Computed values

We ran r2SCAN on HSE06 geometries on a C-for-N substitution adjacent to a Ga-for-Al substitution in AlN (charge 0, spin 1/2, about C1 symmetry, nucleus: Al with 3 N at 1.87 to 1.92 Å and 1 C at 1.95 Å, 1.95 Å from the atom with the most spin) and found that its quadrupole coupling eQVzz/h of ²⁷Al is 4.08 MHz and its net spin on the atom (in its Voronoi cell) is 0.024 electrons. When Ga on Al's site next to La on Al's site in alpha-Al2O3 (space group R-3c) (charge +1, spin 1/2, about C1 symmetry, nucleus: Al with 6 O at 1.83 to 1.95 Å, 1.92 Å from the atom with the most spin) is calculated with r2SCAN on HSE06 geometries, the quadrupole coupling eQVzz/h of ²⁷Al is 2.66 MHz and the net spin on the atom (in its Voronoi cell) is 0.001 electrons.